DFT results

Mg2Zn3S3Se2 (#160), in the Cd2Zn3S3Se2 lattice; HSE06; calculated bandgap 2.55 eV
PdV2O6 (C2/m); PBEsol+DMFT; largest local d moment surviving at long times in the paramagnet 0.014 μB; largest equal-time local magnetic moment of any d shell 1.448 μB
Rb2Cu2HfS4 (C222); HSE06; unit-cell parameter a 5.768 Å; unit cell dimension b 13.51 Å; unit cell dimension c 5.766 Å; density ρ 4.470 g/cm³; average nearest-neighbor distance 2.642 Å; min. Hf–1NN distance 2.379 Å
black P (Cmce), +4.5% shear strain between [100] and [001]; r2SCAN+D3(BJ); average nearest-neighbor distance 2.197 Å; min. P–1NN distance 2.197 Å; longest P–X distance (X = first-shell neighbor) 2.246 Å